DFT results

With r2SCAN+rVV10 with dielectric-dependent hybrid r2SCAN band edges, we obtain for cubic AlAs(110) grown on tetragonal AlInP2(100) [zincblende (110)], coincidence cell 2 (remark: not checked against measurements) a valence offset (film less substrate) of 0.10 eV and a conduction offset (film less substrate) of -0.04 eV.
With r2SCAN with HSE06 band edges, we obtain for a Ru3Ir electrode on amorphous ZrO2 (remark: a learned potential made the glass; doubtful) a hole barrier of 3.316 eV.
With r2SCAN+rVV10, we obtain for a tetragonal Nb21S8(100)/orthorhombic YBO3(100) stack (remark: this method failed a lab check: work of separation) a work of separation of 1.31 J/m².
Calculations on the CoAl(110)–Al2O3(0001) (corundum type) interface with r2SCAN+rVV10 with HSE06 band edges yield an electron barrier of 5.03 eV.
Calculations on a Zr3In contact on diamond(111) with r2SCAN with HSE06 band edges (remark: this method failed its lab check) yield an electron barrier of 4.08 eV and a hole barrier of 1.21 eV.
Calculations on amorphous B0.7In0.3O1.5 deposited on GaN with r2SCAN with hybrid band edges (remark: a learned potential made the glass) yield a hole barrier of 2.043 eV.
Calculations on a film of cubic LaPb3(100) on orthorhombic Cs2S3(010) with r2SCAN+rVV10 with HSE06 band edges (remark: this method failed a lab check: a barrier's change between two metals on one substrate) yield an electron barrier of 0.50 eV and a hole barrier of 1.92 eV.
Calculations on wurtzite-stannite Cu2MgSiSe4(010) grown on β-SiB3(110) with r2SCAN+rVV10 with HSE06 band edges yield a valence offset (film less substrate) of 0.08 eV and a conduction offset (film less substrate) of 0.01 eV.
Calculations on a cubic CoSi(100)/cubic In2O3(100) stack with r2SCAN+rVV10 yield a shortest distance across of 1.67 Å.
With HSE06 + SOC, we obtain for the Al0.0625Ga0.9375Sb/Al0.375Ga0.625Sb heterojunction, coherently strained to (001)-oriented Al0.0625Ga0.9375Sb an electron barrier from the first layer into the second of 0.291 eV, a hole barrier from the first layer into the second of 0.133 eV, a calculated first layer's gap of 0.637 eV and a calculated second layer's gap of 1.061 eV.
Calculations on Fm-3m Co2MnGe(110) on P-4m2 Si3Ge(112) [diamond structure (110)] with r2SCAN+rVV10 with HSE06 band edges (remark: this method failed a lab check: a barrier's change between two metals on one substrate) yield an electron barrier of 0.33 eV and a hole barrier of 0.50 eV.
With DFT (r2SCAN), we obtain for a crystalline Ru3Ir electrode on amorphous ZrO2, with 7 interfacial O atoms per nm² (remark: a learned potential made the glass) a work function of the parted electrode of 6.235 eV and a unrelaxed work of separation of 1.613 J/m².